compound & space group & case & theory & remark & surface energy per unit area [J m⁻²] \\
\hline
(102)-oriented tetragonal CdIn2SiAs4 surface & #121 & - & r²SCAN+rVV10 & - & 0.73 \\
(332)-oriented orthorhombic Y6Rh5Cu surface & #65 & - & r2SCAN meta-GGA & - & 1.39 \\
Bi2Sn3Te3 & Pm-3m & (310) surface & r²SCAN+rVV10 & - & 0.45 \\
(001)-oriented tetragonal La2MgMn2P2N2 surface & #139 & - & r2SCAN meta-GGA & - & 1.33 \\
(11-22)-oriented trigonal Mg2V3Mo6N12 surface & #162 & - & DFT (PBEsol) & - & 2.15 \\
(10-10)-oriented hexagonal Zr5CSb3 surface & #193 & - & r2SCAN meta-GGA & - & 1.16 \\
(111)-oriented tetragonal Sc3Fe2RuGa9 surface & #123 & - & r2SCAN meta-GGA & - & 1.49 \\
(110)-oriented tetragonal VMn4H5 surface & #87 & - & r2SCAN meta-GGA & - & 1.12 \\
CoNi6Ga & P4/mmm & (001) surface & r2SCAN meta-GGA & - & 2.15 \\
V2MoIn & Fm-3m & (310) surface & r2SCAN meta-GGA & - & 2.06 \\
(0001)-oriented hexagonal Sc11ZrCo7B16 surface & #191 & - & r2SCAN meta-GGA & - & 1.85 \\
Nb2V5CrBeB4 & P4/mcc & (001) surface, no spin & r2SCAN meta-GGA & - & 3.06 \\
(011)-oriented orthorhombic FeWBr3Cl3 surface & #51 & - & r²SCAN+U+rVV10 & - & 0.11 \\
(331)-oriented cubic Ti8Fe16AlSi7 surface & #225 & no spin & r2SCAN meta-GGA & - & 3.31 \\
(100)-oriented orthorhombic NaCdBi surface & #62 & - & r2SCAN meta-GGA & - & 0.30 \\
(111)-oriented monoclinic Sr2Ca2NiMnNb2O12 surface & #9 & - & r2SCAN meta-GGA & may be polar & 1.26 \\
(011)-oriented monoclinic Cu4Ti3O8 surface & #13 & - & r2SCAN meta-GGA & - & 0.63 \\
(111)-oriented rock-salt PbPo surface & - & - & r²SCAN+rVV10 & - & 0.44 \\
(001)-oriented tetragonal Ti4CrFeC4H2 surface & #99 & - & DFT (PBEsol) & - & 2.43 \\
K5NaHg3PbSn2 & Amm2 & (031) surface & r²SCAN+rVV10 & - & 0.42 \\
(201)-oriented tetragonal PtSO4 surface & #84 & - & r2SCAN meta-GGA & may be polar & 0.75 \\
Ru2B3 & P63/mmc & (20-21) surface & r2SCAN meta-GGA & - & 2.82 \\
ScNi & Pm-3m & (111) surface, no spin & r2SCAN meta-GGA & - & 1.66 \\
Sm2CrNiSi4 & Pmmn & (100) surface & r2SCAN meta-GGA & - & 1.66 \\